Simulation summary

| Crystal | Case | Method | Remark | Result |
|---|---|---|---|---|
| AlN(0001) with 75% NH₂ and 25% NH₃ on the top-layer Al sites | surface N atom (bonded to 2 H, N and Al; donating 2 H bonds to N; level with the adsorbate-free surface's top heavy atom) beside reacted F2 (split into HF (with H from the slab, with no bond to the surface) and F (on Al)), coverage 1.00 × 10¹⁴ cm⁻² | HSE06 ΔSCF on r2SCAN+rVV10 geometries | its lab check passed, but had no case like this; the slab has an unscreened polarization field; the slab's own field lowers the top's lines by roughly 0.55 eV against the substrate's; other products may be lower | N 1s core-electron binding energy (CEBE) from the adsorbate-free substrate's vacuum level on a scale anchored to one measured line 404.27 eV; binding energy offset of the nitrogen 1s photoemission peak from the substrate's own peak 3.51 eV |
| β-Si₃N₄(0001) slab terminated by 6.0 NH₂ and 6.0 NH per square nanometer of surface | surface N atom (bonded to 2 H and Si, and to Hf of the adsorbate; donating an H bond to N; 0.1 Å above the adsorbate-free surface's top heavy atom; one of 2 alike) beside the adsorbed product of the step Hf-N-H* + SiH2I2 → Hf-N-SiH2I* + HI (earlier: HfCl4 binds at N-H and loses Cl as HCl, then NH3 replaces the grafted group's Cl with NH2, releasing HCl (three times)), coverage 0.67 × 10¹⁴ cm⁻² | HSE06 ΔSCF on r2SCAN+rVV10 geometries | its lab check passed, but had no case like this; the product may have lower forms | N 1s core-electron binding energy (CEBE) from the adsorbate-free substrate's vacuum level on a scale anchored to one measured line 402.16 eV; binding energy offset of the nitrogen 1s photoemission peak from the substrate's own peak 1.73 eV |
| Si(100)-(2×1), with one OH and one H on each dimer, and every OH on the same side of the row | N atom (in C8H25N4Zr; bonded to 2 C and Zr; one of 3 alike) of reacted Zr(NMe2)4 (turned into C8H25N4Zr (with H from the slab, on O)), coverage 0.85 per nm² | r2SCAN ΔSCF on r2SCAN+rVV10 geometries | its lab check passed, but had no case like this; other products may be lower | N 1s core-electron binding energy (CEBE) from the adsorbate-free substrate's vacuum level on a scale anchored to one measured line 402.36 eV |
| α-cristobalite SiO₂(101) surface with 4.9 single silanol groups per nm² | N atom (in a molecule with no bond to the surface; bonded to 2 C; accepting an H bond from O) of intact adsorbed 1,2,4-triazole, coverage 0.61 × 10¹⁴ cm⁻² | r2SCAN ΔSCF on r2SCAN+rVV10 geometries | its lab check passed, but had no case like this | N 1s core-electron binding energy (CEBE) from the adsorbate-free substrate's vacuum level on a scale anchored to one measured line 405.46 eV |